Computed values

With HSE, we obtain for neutral antisite gallium on the magnesium sublattice (Ga<sub>Mg</sub>) (next to 8 Au) in GaAu<sub>6</sub>Mg<sub>5</sub> [C2/m, No. 12] (24-atom supercell, elemental reference states) (remark: doubtful: it includes the strain energy of another functional's geometry) a formation energy E<sub>f</sub> of 1.0 eV.

Calculations on a neutral selenium vacancy (V<sub>Se</sub>) (next to 3 K, 1 Sr and 2 Th) in ThSrK<sub>2</sub>Se<sub>4</sub> [P2/m, No. 10] (32-atom supercell, elemental reference states) with GGA-PBEsol yield a formation energy E<sub>f</sub> of 4.6 eV.

Calculations on a neutral sodium self-interstitial (Na<sub>i</sub>) in TlNa<sub>2</sub>As [P2<sub>1</sub>/m, No. 11] (32-atom supercell, elemental reference states) with MACE-MPA-0 (machine-learned potential) (remark: doubtful: the cells may differ in a second way, such as a distortion that only some of them made, so their differences needn't come from the stated change) yield a formation energy E<sub>f</sub> of 0.4 eV.

With r²SCAN, we obtain for neutral antisite tellurium on the cadmium sublattice (Te<sub>Cd</sub>) (site 1 of 4) in Cd<sub>6</sub>SSe<sub>2</sub>Te<sub>3</sub> [Pmm2, No. 25] (24-atom supercell, elemental reference states) a formation energy E<sub>f</sub> of 2.9 eV.

Calculations on neutral antisite tellurium on the mercury sublattice (Te<sub>Hg</sub>) (next to 4 S) in Hg<sub>2</sub>Cd<sub>3</sub>S<sub>4</sub>Te [Imm2, No. 44] (30-atom supercell, elemental reference states) with GGA-PBEsol yield a formation energy E<sub>f</sub> of 2.2 eV.

Calculations on a neutral tellurium vacancy (V<sub>Te</sub>) (2-fold site) in Ga<sub>2</sub>Te<sub>3</sub> [Cm, No. 8] (Te-rich limit, 35-atom supercell) with HSE (remark: doubtful: it includes the strain energy of another functional's geometry) yield a formation energy E<sub>f</sub> of 1.1 eV.

Calculations on neutral antisite zinc on the scandium sublattice (Zn<sub>Sc</sub>) (site 3 of 3) in ZnSc<sub>6</sub>GeN<sub>8</sub> [P-42m, No. 111] (32-atom supercell, elemental reference states) with GGA-PBEsol yield a formation energy E<sub>f</sub> of 4.9 eV.

Calculations on a neutral palladium vacancy (V<sub>Pd</sub>) in In<sub>5</sub>PdZr [P4/mmm, No. 123] (28-atom supercell, elemental reference states) with MS-PBEl (remark: doubtful: it includes the strain energy of another functional's geometry) yield a formation energy E<sub>f</sub> of 1.5 eV.